Computed values

- Si-doped layered hexagonal Al0.75Sc0.25N with charge-compensating cation vacancies (Si on 6.25%, vacancies on 2.08% of cation sites), layers held flat, clamped to the wurtzite phase's (0001) plane at -2% biaxial strain, one quasi-random Al32Sc12Si3N48 cell: HSE06 on r²SCAN+rVV10 geometries (remark: this method missed its lab check) calculated band gap (counting any defect levels) 3.16 eV
- polar orthorhombic (Pca21) HfO2 with Al on 6.25% of the cation sites and Ta on 6.25% of the cation sites, (001) film at 0% biaxial strain, one quasi-random Hf28Al2Ta2O64 cell, lowest unconstrained path found for polarization reversal in 32 formula units: HSE06 on r²SCAN+rVV10 geometries calculated band gap (at the transition state) 5.55 eV
- AlN (wurtzite), Ca content 8.33% and Zr content 8.33% of cation sites, (0001) film at +2% biaxial strain, one quasi-random Al40Ca4Zr4N48 cell, lowest unconstrained path found for polarization reversal in 48 formula units: HSE06 on r²SCAN+rVV10 geometries calculated band gap (at the transition state) 3.54 eV
- bilayer of SnSSe (S-Sn-Se from the bottom) in AbC AcB stacking, sites lettered from the bottom, anions in capitals: HSE06 on r²SCAN+rVV10 geometries (remark: not checked against measurements) calculated band gap 1.40 eV
- layered hexagonal phase of Al0.75Sc0.25N containing magnesium at 2.08% and silicon at 2.08% of the cation sites, constrained to stay flat, stress-free, one quasi-random Al34Sc12SiMgN48 cell: HSE06 on r²SCAN+rVV10 geometries (remark: this method missed its lab check) calculated band gap (counting any defect levels) 3.16 eV
- vacancy-compensated Ho-doped Pca2₁ HfO2, Ho on 18.8% of cation sites and vacancies on 4.69% of O sites, stress-free, one quasi-random Hf26Ho6O61 cell: HSE06 (remark: not checked against measurements; the polar phase is strongly distorted; 4f levels left out) calculated band gap (counting any defect levels) 5.54 eV
- bilayer of SnSSe (Se-Sn-S from the bottom) on ZrS2 in AbC BaC stacking, sites lettered from the bottom, anions in capitals, strained to a common lattice: rev-vdW-DF2 (remark: not checked against measurements) calculated band gap 0.56 eV
- Er-substituted Pbca ZrO2 (antipolar orthorhombic), Er/(all cations) = 6.25%, compensating O vacancy site fraction = 1.56%, clamped to the polar phase's (111) plane at 0% biaxial strain, in its own lowest orientation, one quasi-random Zr30Er2O63 cell: HSE06 on r²SCAN+rVV10 geometries (remark: not checked against measurements; 4f levels left out) calculated band gap (counting any defect levels) 4.94 eV
- (Be, Sb) co-doped rutile TiO2 with 1 Be and 2 Sb on Ti sites in 16 formula units, lowest arrangement found, stress-free, space group P1: r²SCAN+rVV10 (remark: not checked against measurements; the rutile cell is partly reconstructed; the rutile cell can't hold a distortion that may lower it) calculated band gap 2.38 eV
- Y-doped m-HfO2 (P21/c, 12.5% cation substitution, 3.12% of O sites vacant for charge compensation, dopants filling successive cation planes normal to the polar-phase c axis), stress-free, Hf28Y4O62 cell: HSE06 on r²SCAN+rVV10 geometries (remark: not checked against measurements) calculated band gap (counting any defect levels) 5.42 eV
- SnSSe (S-Sn-Se from the bottom) on SnS2 bilayer in AbC AbC stacking, sites lettered from the bottom, anions in capitals, strained to a common lattice: HSE06 on r²SCAN+rVV10 geometries (remark: not checked against measurements) calculated band gap 1.64 eV
- zinc and germanium co-doped AlN, rocksalt phase, at 8.33% and 8.33% of the cation sites, respectively, stress-free, one quasi-random Al40Zn4Ge4N48 cell: r2SCAN (remark: the same calculation in HSE06 missed its lab check) calculated band gap (counting any defect levels) 3.13 eV
- (Mg, Sb) co-doped anatase TiO2 (2 Mg_Ti + 4 Sb_Ti in 12 f.u.), lowest arrangement found, stress-free, space group P-1: DD-PBE0 on r²SCAN+rVV10 geometries (remark: not checked against measurements) calculated band gap 4.95 eV
- Pca21 ZrO2 with N replacing 3.12% of the anions and Cl replacing 3.12% of the anions, stress-free, Zr32O60N2Cl2 cell, uniform polarization reversal with the polar and spacer layers swapping roles: HSE06 on r²SCAN+rVV10 geometries calculated band gap (at the transition state) 5.07 eV
- bilayer of BiTeI (Te-Bi-I from the bottom) in AbC AcB stacking, sites lettered from the bottom, anions in capitals: HSE06 on r²SCAN+rVV10 geometries (remark: not checked against measurements) calculated band gap 1.67 eV
- bilayer of H-WSTe (S-W-Te from the bottom) on H-WSTe (Te-W-S from the bottom) in AbA BaB stacking, sites lettered from the bottom, anions in capitals: HSE06 on r²SCAN+rVV10 geometries (remark: not checked against measurements) calculated band gap 1.04 eV
- stack of two α-In2Se3-type In2S3 quintuple layers in the AbBcA BaCcB configuration with their tetrahedrally coordinated sides at the outer surfaces, at +2% biaxial strain, sites lettered from the bottom, anions in capitals: r²SCAN+rVV10 (remark: not checked against measurements) calculated band gap 1.17 eV
- polar orthorhombic (Pca21) Hf0.5Zr0.5O2 with Y on 12.5% of the cation sites and Mo on 6.25% of the cation sites, stress-free, one quasi-random Hf13Zr13Y4Mo2O64 cell, uniform polarization reversal with oxygen crossing the cation planes, through Pbcm: HSE06 on r²SCAN+rVV10 geometries calculated band gap (at the transition state) 2.41 eV
- wurtzite ZnO with Ge on 4.17% of the cation sites and compensating vacancies on 4.17% of the cation sites, stress-free, one quasi-random Zn44Ge2O48 cell: HSE06 on r²SCAN+rVV10 geometries (remark: this method missed its lab check) calculated band gap (counting any defect levels) 2.34 eV
- anion-substituted WZ Zn0.67Mg0.33O ([S] = 2.08% of anions), stress-free, one quasi-random Zn32Mg16O47S cell, uniform polarization reversal through the layered hexagonal structure: HSE06 on r²SCAN+rVV10 geometries calculated band gap (at the transition state) 3.21 eV